Relaxed structures from a DFT study of the aqueous cleavage of the Ta-O bond of TaO(OH)2-OTaO(OH)2 (a cluster model of Ta2O5) by H2PO4⁻; 3 further explicit waters

They can include metastable forms and fragments. Learned potentials proposed many of the starting structures.

An intermediate (12 H, 14 O, 1 P and 2 Ta atoms, charge -1, singlet), relaxed in B3LYP-D4 in a continuum of water:
29
pbc="F F F"
O 0.267 1.405 2.391
Ta -1.505 1.31 1.406
O -2.659 0.773 2.854
O -1.811 3.218 1.696
O -0.943 -0.407 0.809
Ta -0.367 -1.532 -0.733
O -1.34 -3.074 -0.094
O 3.132 -2.522 -2.691
O 0.463 -2.445 -2.203
O 3.568 -0.927 -0.473
P 2.211 -0.635 0.079
O 2.37 0.321 1.324
O 1.373 -1.894 0.47
O 1.202 0.004 -0.939
O -2.804 1.282 -0.127
O -0.124 2.154 -0.24
O -1.611 -0.533 -1.816
H -2.81 -0.15 3.109
H -1.482 4.043 1.317
H 3.408 -2.043 -3.488
H 1.411 -2.517 -2.489
H 1.519 0.713 1.733
H -0.615 2.485 -1.008
H -3.183 2.113 -0.448
H -2.136 0.172 -1.355
H 0.458 1.418 -0.585
H 3.394 -1.939 -1.936
H -1.909 -3.061 0.69
H 0.525 2.267 2.749

An intermediate (12 H, 14 O, 1 P and 2 Ta atoms, charge -1, singlet), relaxed in B3LYP-D4 in a continuum of water:
29
pbc="F F F"
O 0.654 0.971 2.691
Ta -0.69 1.286 1.389
O -2.222 0.913 2.537
O -0.989 3.222 1.558
O -0.529 -0.485 0.608
Ta -0.262 -1.762 -0.808
O -0.838 -3.364 0.09
O -2.055 -1.064 -1.414
O 0.042 -2.632 -2.513
O 4.073 -1.818 0.475
P 2.749 -1.137 0.649
O 2.232 -1.007 2.069
O 1.661 -1.856 -0.252
O 2.905 0.337 0.016
O -2.288 1.351 -0.276
O 0.609 1.805 -0.133
O 0.459 0.037 -1.99
H -3.143 1.149 2.356
H -0.722 3.927 0.952
H -2.327 -1.243 -2.326
H 0.186 -2.364 -3.43
H 1.3 0.207 2.505
H 2.083 0.896 0.04
H -2.193 2.07 -0.92
H 1.337 -0.085 -2.384
H 0.769 2.735 -0.347
H -2.279 0.495 -0.8
H -1.056 -3.418 1.032
H 0.535 0.834 -1.371

An intermediate (12 H, 14 O, 1 P and 2 Ta atoms, charge -1, singlet), relaxed in B3LYP-D4 in a continuum of water:
29
pbc="F F F"
O -2.546 0.558 -2.313
Ta -1.299 1.486 -1.14
O -0.115 2.168 -2.272
O -2.406 3.049 -0.75
O -0.208 -0.268 -0.792
Ta 1.854 -0.801 -0.559
O 2.125 0.655 -1.777
O 1.901 -2.174 -1.937
O 3.707 -1.054 -0.064
O 1.005 -2.194 0.661
P -0.182 -2.265 1.696
O -1.45 -1.862 0.945
O -0.234 -3.572 2.416
O 0.185 -1.106 2.754
O -0.147 2.138 0.641
O 1.675 0.417 1.131
O -2.521 0.512 0.625
H 4.181 -0.613 0.657
H -3.086 3.046 -0.061
H 1.752 -3.117 -1.776
H -2.346 0.418 -3.25
H -0.754 -0.938 -0.295
H 2.488 0.767 1.525
H 0.738 -0.405 2.305
H 0.608 1.504 0.913
H 1.423 1.276 -2.087
H -0.665 2.331 1.438
H -3.479 0.452 0.488
H -2.207 -0.406 0.88

The products' complex (12 H, 14 O, 1 P and 2 Ta atoms, charge -1, singlet), relaxed in B3LYP-D4 in a continuum of water:
29
pbc="F F F"
O 2.781 0.237 0.112
Ta 1.774 1.886 -0.049
O 2.891 2.672 -1.404
O 0.197 2.974 -0.295
O 2.586 2.892 1.394
Ta -0.466 -2.466 0.39
O 0.518 -4.162 0.358
O 0.335 -1.682 1.777
O -2.069 -3.475 0.993
O -1.764 -1.02 -0.184
P -2.351 0.42 -0.048
O -2.097 0.997 1.321
O -1.869 1.268 -1.212
O -3.95 0.236 -0.144
O 0.493 -1.92 -1.31
O 0.671 0.665 -1.491
O 0.531 0.951 1.512
H 2.697 3.491 -1.886
H 0.701 -0.343 -1.45
H -0.676 2.616 -0.566
H 0.605 -0.036 1.651
H -4.257 -0.088 -1.008
H 2.309 2.831 2.32
H -2.901 -2.985 1.072
H 1.275 -2.439 -1.55
H 0.362 -4.845 -0.311
H -0.306 0.889 -1.54
H 2.441 -0.668 0.048
H -0.462 1.106 1.497

The reactants' complex (12 H, 14 O, 1 P and 2 Ta atoms, charge -1, singlet), relaxed in B3LYP-D4 in a continuum of water:
29
pbc="F F F"
O -1.343 -0.127 -1.639
Ta 0.479 -1.006 -1.881
O 1.278 0.704 -2.156
O -0.57 -2.004 -3.24
O 0.543 -1.53 -0.09
Ta 0.125 -1.156 1.85
O -0.966 -2.703 2.241
O -1.373 -0.081 1.11
O -0.044 -0.317 3.588
O -1.389 2.556 1.164
P -0.686 3.077 -0.176
O -1.564 2.501 -1.382
O 0.701 2.446 -0.26
O -0.77 4.564 -0.2
O 2.023 -2.022 -2.484
O 1.431 0.625 1.419
O 1.795 -2.091 2.265
H 1.064 1.43 -1.495
H -0.107 -2.704 -3.724
H -1.54 -0.13 0.139
H -2.118 -0.489 -2.091
H -1.482 1.507 -1.51
H -1.39 1.552 1.24
H 2.219 -2.491 -3.307
H 1.122 1.351 0.781
H 0.212 0.572 3.871
H 1.83 1.068 2.183
H 2.448 -2.426 1.635
H -1.93 -2.676 2.148
